First-principles data

Na3VO3S (R3c), holes / r2SCAN + SOC (remark: The holes are so heavy that they may hop rather than move in bands, which the calculation assumes) / Seebeck coefficient (1e+18 cm⁻³ doping, 600 K) 827 μV K⁻¹ / Seebeck coefficient (1e+19 cm⁻³ doping, 600 K) 629 μV K⁻¹ / Seebeck coefficient (1e+20 cm⁻³ doping, 600 K) 430 μV K⁻¹ / Seebeck coefficient (1e+21 cm⁻³ doping, 600 K) 231 μV K⁻¹
trigonal AgScTe₂ (P3̄m1, #164), n-type carriers / HSE06 + SOC / Seebeck coefficient (1e+18 cm⁻³ doping, 600 K) -493 μV K⁻¹ / Seebeck coefficient (1e+19 cm⁻³ doping, 600 K) -452 μV K⁻¹ / Seebeck coefficient (1e+20 cm⁻³ doping, 600 K) -262 μV K⁻¹ / Seebeck coefficient (1e+21 cm⁻³ doping, 600 K) -107 μV K⁻¹
orthorhombic Y₄O₄S₃ (Amm2, #38), hole transport / r2SCAN + SOC / Seebeck coefficient (1e+18 cm⁻³ doping, 600 K) 621 μV K⁻¹ / Seebeck coefficient (1e+19 cm⁻³ doping, 600 K) 424 μV K⁻¹ / Seebeck coefficient (1e+20 cm⁻³ doping, 600 K) 232 μV K⁻¹ / Seebeck coefficient (1e+21 cm⁻³ doping, 600 K) 71 μV K⁻¹
monoclinic PdGeS₃ (C2/m, #12), n-type carriers / r2SCAN + SOC / Seebeck coefficient (1e+18 cm⁻³ doping, 600 K) -616 μV K⁻¹ / Seebeck coefficient (1e+19 cm⁻³ doping, 600 K) -419 μV K⁻¹ / Seebeck coefficient (1e+20 cm⁻³ doping, 600 K) -233 μV K⁻¹ / Seebeck coefficient (1e+21 cm⁻³ doping, 600 K) -103 μV K⁻¹
Dion–Jacobson rubidium calcium tantalate, n-type carriers / HSE06 + SOC / Seebeck coefficient (1e+18 cm⁻³ doping, 600 K) -491 μV K⁻¹ / Seebeck coefficient (1e+19 cm⁻³ doping, 600 K) -293 μV K⁻¹ / Seebeck coefficient (1e+20 cm⁻³ doping, 600 K) -104 μV K⁻¹
orthorhombic Al₂HfO₅ (Cmcm, #63), n-type carriers / r2SCAN + SOC / Seebeck coefficient (1e+18 cm⁻³ doping, 600 K) -708 μV K⁻¹ / Seebeck coefficient (1e+19 cm⁻³ doping, 600 K) -509 μV K⁻¹ / Seebeck coefficient (1e+20 cm⁻³ doping, 600 K) -312 μV K⁻¹ / Seebeck coefficient (1e+21 cm⁻³ doping, 600 K) -124 μV K⁻¹
cubic double perovskite strontium magnesium tungstate, n-type carriers / HSE06 + SOC / Seebeck coefficient (1e+18 cm⁻³ doping, 600 K) -777 μV K⁻¹ / Seebeck coefficient (1e+19 cm⁻³ doping, 600 K) -578 μV K⁻¹ / Seebeck coefficient (1e+20 cm⁻³ doping, 600 K) -380 μV K⁻¹ / Seebeck coefficient (1e+21 cm⁻³ doping, 600 K) -183 μV K⁻¹
MgZn2O3 (P-3m1), holes / r2SCAN + SOC / Seebeck coefficient (1e+18 cm⁻³ doping, 600 K) 864 μV K⁻¹ / Seebeck coefficient (1e+19 cm⁻³ doping, 600 K) 666 μV K⁻¹ / Seebeck coefficient (1e+20 cm⁻³ doping, 600 K) 468 μV K⁻¹ / Seebeck coefficient (1e+21 cm⁻³ doping, 600 K) 280 μV K⁻¹
orthorhombic AgGaSeS (I2₁2₁2₁, #24), hole transport / r2SCAN + SOC (remark: The undoped crystal's own electrons and holes change the coefficient by 10 μV/K or more up to 10¹⁸ per cm³ at 900 K, and the second set's often at heavier doping and lower temperature too. Those values hang on the gap, and on giving electrons and holes the same relaxation time. r2SCAN usually makes a gap too narrow. HSE06 gives these bands a gap of 1.83 eV) / Seebeck coefficient (1e+18 cm⁻³ doping, 600 K) 712 μV K⁻¹ / Seebeck coefficient (1e+19 cm⁻³ doping, 600 K) 514 μV K⁻¹ / Seebeck coefficient (1e+20 cm⁻³ doping, 600 K) 324 μV K⁻¹ / Seebeck coefficient (1e+21 cm⁻³ doping, 600 K) 158 μV K⁻¹
tetragonal BST 50/50 (P4/mmm, #123), n-type carriers / HSE06 + SOC / Seebeck coefficient (1e+18 cm⁻³ doping, 600 K) -697 μV K⁻¹ / Seebeck coefficient (1e+19 cm⁻³ doping, 600 K) -499 μV K⁻¹ / Seebeck coefficient (1e+20 cm⁻³ doping, 600 K) -304 μV K⁻¹ / Seebeck coefficient (1e+21 cm⁻³ doping, 600 K) -130 μV K⁻¹
monoclinic AuSbO₃ (C2/m, #12), hole transport / r2SCAN + SOC (remark: The undoped crystal's own electrons and holes change the coefficient by 10 μV/K or more up to 10²⁰ per cm³ at 300 K, up to 10²⁰ at 600 K and up to 10²¹ at 900 K, and the second set's often at heavier doping and lower temperature too. Those values, of which some even have their sign reversed, hang on the overlap, and on giving electrons and holes the same relaxation time. r2SCAN can close a real gap. HSE06 gives these bands a gap of 0.44 eV) / Seebeck coefficient (1e+18 cm⁻³ doping, 600 K) -25 μV K⁻¹ / Seebeck coefficient (1e+19 cm⁻³ doping, 600 K) -20 μV K⁻¹ / Seebeck coefficient (1e+20 cm⁻³ doping, 600 K) 27 μV K⁻¹ / Seebeck coefficient (1e+21 cm⁻³ doping, 600 K) 70 μV K⁻¹
cubic BaLu₂O₄ (Fd3̄m, #227), hole transport / HSE06 + SOC / Seebeck coefficient (1e+18 cm⁻³ doping, 600 K) 773 μV K⁻¹ / Seebeck coefficient (1e+19 cm⁻³ doping, 600 K) 574 μV K⁻¹ / Seebeck coefficient (1e+20 cm⁻³ doping, 600 K) 376 μV K⁻¹ / Seebeck coefficient (1e+21 cm⁻³ doping, 600 K) 182 μV K⁻¹
cubic Yb₄Mg₄Fe₃H₂₂ (P4̄3m, #215), n-type carriers / r2SCAN + SOC (remark: The undoped crystal's own electrons and holes change the coefficient by 10 μV/K or more up to 10²¹ per cm³ at 300 K, up to 10²¹ at 600 K and up to 10²¹ at 900 K, and the second set's often at heavier doping and lower temperature too. Those values hang on the gap, and on giving electrons and holes the same relaxation time. r2SCAN can close a real gap. HSE06 gives these bands a gap of 1.35 eV) / Seebeck coefficient (1e+18 cm⁻³ doping, 600 K) -104 μV K⁻¹ / Seebeck coefficient (1e+19 cm⁻³ doping, 600 K) -104 μV K⁻¹ / Seebeck coefficient (1e+20 cm⁻³ doping, 600 K) -104 μV K⁻¹ / Seebeck coefficient (1e+21 cm⁻³ doping, 600 K) -95 μV K⁻¹
tetragonal Ag₂ZnSiO₄ (I4̄, #82), n-type carriers / HSE06 + SOC / Seebeck coefficient (1e+18 cm⁻³ doping, 600 K) -452 μV K⁻¹ / Seebeck coefficient (1e+19 cm⁻³ doping, 600 K) -258 μV K⁻¹ / Seebeck coefficient (1e+20 cm⁻³ doping, 600 K) -96 μV K⁻¹
orthorhombic Ba₂OI₂ (Ibam, #72), n-type carriers / HSE06 + SOC / Seebeck coefficient (1e+18 cm⁻³ doping, 600 K) -502 μV K⁻¹ / Seebeck coefficient (1e+19 cm⁻³ doping, 600 K) -306 μV K⁻¹ / Seebeck coefficient (1e+20 cm⁻³ doping, 600 K) -130 μV K⁻¹
monoclinic CuGaOS (P2₁/c, #14), hole transport / r2SCAN + SOC (remark: The undoped crystal's own electrons and holes change the coefficient by 10 μV/K or more up to 10¹⁹ per cm³ at 600 K and up to 10²⁰ at 900 K, and the second set's often at heavier doping and lower temperature too. Those values, of which some even have their sign reversed, hang on the gap, and on giving electrons and holes the same relaxation time. r2SCAN usually makes a gap too narrow. HSE06 gives these bands a gap of 1.33 eV) / Seebeck coefficient (1e+18 cm⁻³ doping, 600 K) -159 μV K⁻¹ / Seebeck coefficient (1e+19 cm⁻³ doping, 600 K) 472 μV K⁻¹ / Seebeck coefficient (1e+20 cm⁻³ doping, 600 K) 370 μV K⁻¹ / Seebeck coefficient (1e+21 cm⁻³ doping, 600 K) 174 μV K⁻¹
orthorhombic TaRhGe (Pnma, #62), n-type carriers / HSE06 + SOC / Seebeck coefficient (1e+18 cm⁻³ doping, 600 K) 12 μV K⁻¹ / Seebeck coefficient (1e+19 cm⁻³ doping, 600 K) 12 μV K⁻¹ / Seebeck coefficient (1e+20 cm⁻³ doping, 600 K) 8 μV K⁻¹ / Seebeck coefficient (1e+21 cm⁻³ doping, 600 K) -24 μV K⁻¹
orthorhombic BaAl₂Si₃O₄N₄ (Cmc2₁, #36), n-type carriers / r2SCAN + SOC / Seebeck coefficient (1e+18 cm⁻³ doping, 600 K) -515 μV K⁻¹ / Seebeck coefficient (1e+19 cm⁻³ doping, 600 K) -319 μV K⁻¹ / Seebeck coefficient (1e+20 cm⁻³ doping, 600 K) -142 μV K⁻¹ / Seebeck coefficient (1e+21 cm⁻³ doping, 600 K) -38 μV K⁻¹
monoclinic MgSb₄Se₇ (C2/m, #12), hole transport / r2SCAN + SOC (remark: The undoped crystal's own electrons and holes change the coefficient by 10 μV/K or more up to 10¹⁸ per cm³ at 600 K and up to 10¹⁹ at 900 K, and the second set's often at heavier doping and lower temperature too. Those values, of which some even have their sign reversed, hang on the gap, and on giving electrons and holes the same relaxation time. r2SCAN usually makes a gap too narrow. HSE06 gives these bands a gap of 0.58 eV) / Seebeck coefficient (1e+18 cm⁻³ doping, 600 K) 273 μV K⁻¹ / Seebeck coefficient (1e+19 cm⁻³ doping, 600 K) 464 μV K⁻¹ / Seebeck coefficient (1e+20 cm⁻³ doping, 600 K) 281 μV K⁻¹ / Seebeck coefficient (1e+21 cm⁻³ doping, 600 K) 102 μV K⁻¹
monoclinic Sr₂AgSbO₆ (P2₁/c, #14), n-type carriers / r2SCAN + SOC (remark: The undoped crystal's own electrons and holes change the coefficient by 10 μV/K or more up to 10¹⁸ per cm³ at 900 K, and the second set's often at heavier doping and lower temperature too. Those values hang on the gap, and on giving electrons and holes the same relaxation time. r2SCAN usually makes a gap too narrow. HSE06 gives these bands a gap of 2.50 eV) / Seebeck coefficient (1e+18 cm⁻³ doping, 600 K) -800 μV K⁻¹ / Seebeck coefficient (1e+19 cm⁻³ doping, 600 K) -602 μV K⁻¹ / Seebeck coefficient (1e+20 cm⁻³ doping, 600 K) -403 μV K⁻¹ / Seebeck coefficient (1e+21 cm⁻³ doping, 600 K) -204 μV K⁻¹
hexagonal Al₄SiC₄ (P6₃mc, #186), n-type carriers / r2SCAN + SOC / Seebeck coefficient (1e+18 cm⁻³ doping, 600 K) -554 μV K⁻¹ / Seebeck coefficient (1e+19 cm⁻³ doping, 600 K) -358 μV K⁻¹ / Seebeck coefficient (1e+20 cm⁻³ doping, 600 K) -174 μV K⁻¹ / Seebeck coefficient (1e+21 cm⁻³ doping, 600 K) -50 μV K⁻¹
Ba2GaSnP (P21/m), electrons / HSE06 + SOC / Seebeck coefficient (1e+18 cm⁻³ doping, 600 K) 55 μV K⁻¹ / Seebeck coefficient (1e+19 cm⁻³ doping, 600 K) -190 μV K⁻¹ / Seebeck coefficient (1e+20 cm⁻³ doping, 600 K) -223 μV K⁻¹ / Seebeck coefficient (1e+21 cm⁻³ doping, 600 K) -65 μV K⁻¹
WSiO5 (C2/c), holes / r2SCAN + SOC / Seebeck coefficient (1e+18 cm⁻³ doping, 600 K) 786 μV K⁻¹ / Seebeck coefficient (1e+19 cm⁻³ doping, 600 K) 588 μV K⁻¹ / Seebeck coefficient (1e+20 cm⁻³ doping, 600 K) 390 μV K⁻¹ / Seebeck coefficient (1e+21 cm⁻³ doping, 600 K) 194 μV K⁻¹
jadeite (NaAlSi2O6) (C2/c), holes / HSE06 + SOC / Seebeck coefficient (1e+18 cm⁻³ doping, 600 K) 838 μV K⁻¹ / Seebeck coefficient (1e+19 cm⁻³ doping, 600 K) 639 μV K⁻¹ / Seebeck coefficient (1e+20 cm⁻³ doping, 600 K) 442 μV K⁻¹ / Seebeck coefficient (1e+21 cm⁻³ doping, 600 K) 251 μV K⁻¹